{"formula": "strontium osmium oxide (SrOsO₃)", "sg": "No. 12", "case": "(001) face, 8.2 Å thin film", "xc": "r²SCAN+rVV10", "electron affinity χ [eV]": 4.07}
{"formula": "Fe-Co compound Fe₃Co₂", "sg": "No. 139", "xc": "BEEF-vdW", "net magnetic moment μ [μ_B/atom]": 2.27}
{"formula": "titanium manganese telluride (TiMnTe₄)", "sg": "No. 164", "case": "Sb substituting for Te (Sb_{Te}) (next to 3 Ti), site fraction 1/16", "xc": "r²SCAN+rVV10", "unit-cell parameter a [angstrom]": 3.840, "c-axis lattice parameter [angstrom]": 12.57, "average distance from the impurity site to the 3 nearest atoms [angstrom]": 2.789, "change in average atomic volume [%]": -1.336}
{"formula": "Sc-Pd-Sn compound Sc₂Pd₂Sn", "sg": "No. 127", "case": "(100) face, 7.5 Å thin film", "xc": "rev-vdW-DF2", "work function φ [eV]": 3.84}
{"formula": "Rh-Pd-Zn-Al compound RhPdZnAl", "sg": "No. 99", "xc": "DFT-PBEsol", "lowest q = 0 optical phonon frequency ν_opt (minus sign if imaginary) [cm⁻¹]": 126.1}
{"formula": "zirconium germanide (ZrGe₃)", "sg": "No. 63", "xc": "PBEsol+D3(BJ)", "G_H [GPa]": 73.72, "modulus of elasticity (Hill average) [GPa]": 183.9, "Poisson's ratio (Voigt–Reuss–Hill average)": 0.247, "polycrystalline longitudinal elastic wave velocity v_l [km/s]": 5.438, "transverse wave speed c_T in a polycrystalline solid [km/s]": 3.152, "Debye temperature (elastic) [K]": 402.7}
{"formula": "Sc2ZrCo3", "sg": "P4/mmm", "xc": "HSEsol", "calculated VBM–CBM gap [eV]": 0.00}
{"formula": "Nb-Pd-Au compound NbPd₁₄Au", "sg": "No. 123", "case": "neutral Pd vacancy (V_{Pd}) (site 2 of 5), supercell size: 32 atoms, reference: pure elements", "xc": "mBEEF", "remark": "doubtful: it includes the strain energy of another functional's geometry", "E_f [eV]": 1.04}